With ωB97M-V/C-PCM//B3LYP-D4, we obtain for the Si(OH)3-Si(SiH3)2GeH3/H2O etch reaction (SiGe cluster model, Si-Si bond breaking, aqueous) (3 further explicit waters, in pure water, associative path) (remark: this method missed its lab check) a G_rel of the reactant complex (RC) at 25 °C, with the infinitely separated reactants set to zero of 14.0 kJ/mol, a G(TS1) − G(separated reactants) for Si–O formation at 25 °C of 57.2 kJ/mol, a relative free energy ΔG of the adduct IM1 at 25 °C (separated reactants taken as zero) of 62.3 kJ/mol, a Gibbs free energy ΔG at 25 °C of the second transition state, in which the Si–Si bond breaks, referenced to infinitely separated reactants of 76.6 kJ/mol, a Gibbs free energy of the second intermediate (bond cleaved, new group on the central atom) relative to the separated reactants at 25 °C of 72.1 kJ/mol and a Gibbs free energy of TS3 (H transfer) relative to the separated reactants at 25 °C of 94.1 kJ/mol. Calculations on the wet-etch step in which H3PO4 in water breaks the Ga-P bond of the GaP cluster model Ga(OH)2(H2O)-PH2 (2 further explicit waters, etchant at 1 mol/L, a path on which the metal first binds the new group) with ωB97M-V/C-PCM//B3LYP-D4 (remark: this method missed its lab check; includes the metal's uptake of water; the metal may hold too few waters) yield a G_rel of the reactant complex (RC) at 25 °C, with the infinitely separated reactants set to zero of -24.1 kJ/mol, a G(TS1) − G(separated reactants) for Ga–O formation at 25 °C of 5.8 kJ/mol, a relative free energy ΔG of IM1 at 25 °C (bond still intact, new ligand other than water at the metal centre, separated reactants taken as zero) of -53.4 kJ/mol, a ΔG‡ of TS2 (2 H transfers) measured from the separated reactants at 25 °C of 13.8 kJ/mol, a relative Gibbs energy ΔG of INT2 (bond uncleaved, incoming non-water group bound to the metal, 25 °C, separated reactants as zero) of -25.5 kJ/mol and a free energy of the product complex with respect to the isolated reactants at 25 °C of -27.2 kJ/mol.